{"formula": "α-cristobalite SiO2(101) surface with 4.9 single silanol groups per nm²", "case": "gain peak (mostly the symmetric C-H stretch of CH3 bonded to O) in the infrared difference spectrum (after less before, reacting groups only, field normal to the surface, 20 cm-1 line width) of the step O-H* + Si(nPr)(OMe)3 → O-Si(OMe)3* + C3H8, A_cell = 1.6 nm²", "xc": "r²SCAN+rVV10", "remark": "such values missed their lab check in r2SCAN+rVV10; the product may have lower forms", "harmonic vibrational frequency [1/cm]": 3017}
{"formula": "Si(111), with one H on each top Si atom", "case": "band of the N-C stretch of CH2 bonded to C and N (mixed with the N-C stretch of CH3 bonded to N; 3 modes per cell) at the reacting site after the step Si-H* + Hf(NEtMe)4 → Si-Hf(NEtMe)3* + HNEtMe, 1.2 nm² cell", "xc": "r²SCAN+rVV10", "remark": "the product may have lower forms", "harmonic freq. (intensity-weighted avg.) [1/cm]": 1175}